crystal  system  functional  zero-point vibrational energy (ZPVE) correction to the barrier height, measured from the adsorbed state [eV]  change in the transition-state energy on including ZPE, versus separated reactants [eV]  zero-point energy correction to the adsorption energy before reaction [eV]  ZPE(product) − ZPE(separated reactants) [eV]
H-covered Si(001)-2×1 with unrebonded SB steps  reaction SiCl2(g) + H* → SiHCl2* (insertion in a surface bond) at a surface Si atom at a step's edge, 4.73 nm² cell  r²SCAN+rVV10  0.01  0.02  0.01  0.08